Calculated properties

DFT-PBEsol predicts that the (100) surface of VAu (space group P21/m) (5.5 Å film) has a mean NN distance of 2.531 Å, a slab thickness d between the centres of the outermost atoms of 3.611 Å and a min. internuclear distance of 2.345 Å.
DFT-r2SCAN predicts that the (010) surface of Y2FeIrGa4 (space group Amm2) (8.4 Å film) (remark: not the ground state) has a mean NN distance of 2.643 Å, a slab thickness d between the centres of the outermost atoms of 6.506 Å and a min. internuclear distance of 2.531 Å.
r²SCAN+rVV10 predicts that a free-standing 2D crystal of SnFBr (space group P21/m) (3L) has a mean NN distance of 2.375 Å, a thickness between the outermost atoms of 15.18 Å and a mean layer spacing of 5.878 Å.
DFT-r2SCAN predicts that the (11-20) facet of Hf3N (space group P6322) (5.5 Å slab) has a mean NN distance of 2.173 Å, a slab thickness d between the centres of the outermost atoms of 4.262 Å and a min. internuclear distance of 2.078 Å.
DFT-HSE06 gives the (010) facet of ordered Cd0.4Zn0.6S (space group Cm) (5.8 Å slab) a mean NN distance of 2.329 Å, a slab thickness d between the centres of the outermost atoms of 4.369 Å and a min. internuclear distance of 2.255 Å.
DFT-HSE06 predicts that the (100) facet of YAgSe2 (space group P-421m) (9.9 Å slab) has a mean NN distance of 2.622 Å, a slab thickness d between the centres of the outermost atoms of 9.875 Å and a min. internuclear distance of 2.513 Å.
DFT-HSE06 gives the (11-20) facet of ordered GeSe0.5Te0.5 (space group R3m) (8.2 Å slab) a mean NN distance of 2.629 Å, a slab thickness d between the centres of the outermost atoms of 6.335 Å and a min. internuclear distance of 2.493 Å.
r²SCAN+D3(BJ) predicts that a free-standing 2D crystal of MoVTe4 (space group Cm) (1L) has a mean NN distance of 2.707 Å, a thickness between the outermost atoms of 4.119 Å, an a-axis length of 3.313 Å and a cell length b of 6.365 Å.